formula & system & functional & remark & threshold recoil energy [eV] & ratio of the threshold recoil energy to the frozen-atom removal energy \\
\hline
aminated monoclinic HfO2(001), with 3.8 bridging NH2 and 3.8 bridging OH per nm², then modified (added HF: 5.7 per nm²) & recoil ejection of NH3 from the surface, non-covalently held NH3, kicked as one body along the outward surface normal, N depth 0.73 Å from the topmost atom, 1.06 nm² cell, 0 K & r2SCAN molecular dynamics & not checked against measurements; the threshold for a recoil of one of its atoms alone could be quite different & 0.593 & 0.85 \\
bare β-Si3N4(10-10) & recoil ejection of Si from the surface, Si atom 0.08 Å below the topmost atom, with 3 Si-N bonds to the surface, recoil along the outward surface normal, 1.32 nm² cell, 0 K & r2SCAN molecular dynamics & not checked against measurements & 14.0 & 1.04 \\